Task: estimate the DFT (PBEsol) result for B19 TiPd.
Answer: density of states within about 0.2 eV of the Fermi level 1.184 states/eV per atom and mean Fermi velocity 2.954 10⁵ m/s

Q: What does DFT (r2SCAN) give for C15 TaV2 (Fd-3m)?
A: The density of states within about 0.2 eV of the Fermi level is 1.588 states/eV per atom, the Drude plasma energy (mean over directions) is 3.212 eV and the resistivity times mean free path, ρλ (mean over directions) is 8.810 10⁻¹⁶ Ω m².

Q: What does hybrid DFT (HSE06) give for La2Rh6BC (Fm-3m) (lattice fixed to that of Sm2Rh6BC)?
A: The density of states within about 0.2 eV of the Fermi level is 0.278 states/eV per atom.

Task: estimate the DFT (r2SCAN) result for gamma-titanium aluminide (P4/mmm).
Answer: density of states within about 0.2 eV of the Fermi level 0.806 states/eV per atom and mean Fermi velocity 4.044 10⁵ m/s